Simulation summary

1. O/H:Ge(100)-(2×1) (one H on every dimer atom, 18.8 O nm⁻²), surface unit cell of 1.28 nm²: RPBE//r²SCAN+rVV10 (remark: a rebuilt layer, which a real surface needn't reach; r2SCAN+rVV10 missed its lab check on level shifts) vacuum level shift relative to the unmodified surface, referenced to the electrostatic potential deep in the slab 1.54 eV